With r2SCAN ΔSCF on HSE06 geometries, we obtain for an O atom (bonded to 2 Si at 1.61 to 1.62 Å with an angle of 146°; 5.2 Å from the defect's centre; 6.0 Å into the amorphous SiO2 from the other interface) at an O vacancy (charge 0; 4.6 Å into the amorphous SiO2 from the interface) in a stack of SiO2 on (1-100) 4H-SiC (remark: atoms' shifts narrowly missed their lab check; one small model of the interface) a change in the same atom's O 1s binding energy on introducing the defect of -0.01 eV.